We ran SCAN on ordered WTe$_{0.5}$Se$_{1.5}$ (P3m1) (remark: doubtful: it includes the strain energy of another functional's geometry) and found that its enthalpy of mixing ΔH$_{mix}$ from the P63/mmc end members WTe$_2$ and WSe$_2$ is 21.40 meV atom⁻¹. We ran rev-vdW-DF2 on WTeSe (P6$_3$mc) and found that its enthalpy of mixing ΔH$_{mix}$ from the P63/mmc end members WTe$_2$ and WSe$_2$ is 29.04 meV atom⁻¹. We ran LDA on W2Te3Se (P3m1) (remark: doubtful: it includes the strain energy of another functional's geometry) and found that its enthalpy of mixing ΔH$_{mix}$ from the P63/mmc end members WTe$_2$ and WSe$_2$ is 21.54 meV atom⁻¹.